Simulation summary

Formula, Space group, System, Theory, Result
W5Mn3, "P4/mmm, No. 123", -, DFT-PBEsol, mean density of states in a window of roughly ±0.2 eV centred on EF 1.208 states/eV per atom; spin polarization ratio near the Fermi energy 40.79 %; largest local spin magnetic moment μ_spin 0.891 Bohr magnetons
Sr2ZnO2I2, "C2/m, No. 12", -, DFT-PBEsol, average volume per atom 24.0 A^3/atom
CuCrSnSe4, "Imma, No. 74", -, DFT-r2SCAN, mean density of states in a window of roughly ±0.4 eV centred on EF 0.176 states/eV per atom; spin polarization ratio near the Fermi energy 13.92 %; largest local spin magnetic moment μ_spin 3.128 Bohr magnetons
C10H24N2NiO6, C2, at 4 GPa, r2SCAN+SOC, calculated E_gap 3.00 eV
MgHf2C, R3m, -, DFT-PBEsol, C13 35.91 GPa; C33 178.4 GPa; C44 11.27 GPa; ν_VRH 0.352
Mn2HgGa, "P4/mmm, No. 123", -, PET-OMat-S (machine-learned potential), lowest optical phonon frequency at Γ (imaginary shown as negative) 93.36 cm^-1
Fe3Co3Pd4, P3m1, -, HSE12s, net magnetic moment μ 1.75 Bohr magnetons per atom
YPtAlGe, "Cmcm, No. 63", "(001) biaxial strain, ε = -4.5%", DFT-PBEsol, mean density of states in a window of roughly ±0.2 eV centred on EF 0.423 states/eV per atom; ΔE vs. the undeformed cell 46.36 meV/atom; mean in-plane stress (negative in compression) -9.441 GPa